According to optB88-vdW//rev-vdW-DF2, N₂O* dissociation to NO* + N* on O/Mo(110) with 10.7 O atoms/nm² (in-plane cell area 1.12 nm²) (remark: the same calculation in rev-vdW-DF2 missed its lab check on clean surfaces' barriers; the layer rearranges into a higher form than its reference, and a lower one may exist; the layer has a lower arrangement that the search missed; the barrier may be far too high, as the path may not begin at the reactant's lowest pose; the barrier may be far too high, as the top wasn't joined to the reactant; no saddle, as the path falls straight to the products) has an energy of the highest point on the proposed reaction path with respect to the isolated adsorbed products of 2.92 eV.
At the harmonic transition-state theory on RPBE//rev-vdW-DF2 level, the reaction Ru(C2H5)Cp(CO)2* → Ru(cyclo[CCHCHCHCH])(C2H5)(CO)2* + H* on Ru(10-15) precovered with 8.9 CO per nm² (in-plane cell area 1.69 nm²) (remark: the barrier may be far too high, as the path may not begin at the reactant's lowest pose; any barrier to entering the layer is left out; may be too fast, as any rise to the separated fragments isn't counted) shows a common logarithm of the reaction probability per surface collision from the gas phase at 300 °C, layer blocking not included of -35.8.